Compound & System & Method & Result \\
\hline
transition state of the gas-phase oxidative addition Rh(acac)(cod) + CH4 → RhH(acac)(CH3)(cod) & singlet path; acac: acetylacetonate, cod: 1,5-cyclooctadiene & ωB97X-D3(BJ) & length of the C-H bond being cleaved 1.58 Å; C–H Mayer BO (bond being broken) 0.34; r_Rh–C (forming bond) 2.13 Å; Mayer bond order of the incipient Rh···C bond 0.73; r_Rh–H (forming bond) 1.55 Å; Mayer bond order of the incipient Rh···H bond 0.64 \\
reactant complex of the gas-phase abstraction Co(EtCp)2 + OH → Co(cyclo[C(CHCH3)CHCHCHCH])(EtCp) + H2O & triplet & ωB97X-D3(BJ) & C-H bond length (bond that breaks during the reaction) 1.10 Å; C–H Mayer BO (bond cleaved in the reaction) 0.91; O-H bond distance (bond that forms during the reaction) 2.76 Å; Mayer bond order for the oxygen–hydrogen bond established in the course of the reaction 0.00 \\